Simulation summary

ZrTa3B6 (Amm2)
functional: the RPA on the bulk modulus (on r²SCAN's orbitals)
bulk modulus by the RPA: 290 GPa

Sr9LaNi5O20 (I4)
functional: r²SCAN+U
shear modulus: 69 GPa
Young's modulus: 173 GPa